Computed values

SOGGA predicts that a neutral Pd-on-Hf antisite in HfPd6In in P4/mmm (32-atom cell, from the pure elements) has a formation enthalpy of 4.28 eV.
hybrid DFT (HSE06) gives a neutral Sb-on-Bi antisite in PtBiSb in P213 (24-atom cell, from the pure elements) (remark: doubtful: it includes the strain energy of another functional's geometry) a formation enthalpy of -0.32 eV.
MACE-MPA-0 (machine-learned potential) predicts that a neutral W vacancy (site 2 of 2) in hP16-WB3 in P63/mmc (48-atom cell, B-rich) has a formation enthalpy of 2.05 eV.
DFT (PBEsol) predicts that neutral $\mathrm{K_{i}}$ in CsKCdSn in No. 38 (32-atom supercell, referenced to the pure elements) has a formation enthalpy of 0.67 eV.
DFT (r2SCAN) predicts that neutral $\mathrm{N_{i}}$ in Zr$_{4}$AsN$_{2}$S in No. 187 (32-atom supercell, referenced to the pure elements) has a formation enthalpy of 2.68 eV.
PET-OMat-S (machine-learned potential) predicts that neutral $\mathrm{V_{Sr}}$ (next to 2 Ga and 5 Pt) in Sr$_{4}$Pt$_{3}$Ga in No. 25 (32-atom supercell, referenced to the pure elements) has a formation enthalpy of 1.77 eV.
PET-MAD-S 1.6 (machine-learned potential) gives neutral $\mathrm{V_{Ta}}$ (site 1 of 3) in Ta$_{5}$Nb$_{7}$ in No. 65 (Nb-rich environment, 24 atoms per supercell) a formation enthalpy of 2.89 eV.
r2SCAN+D3(BJ) gives neutral $\mathrm{Pt_{Se}}$ (site 4 of 4) in Hf$_{3}$PtSe$_{8}$ in No. 164 (48-atom supercell, referenced to the pure elements) a formation enthalpy of 1.95 eV.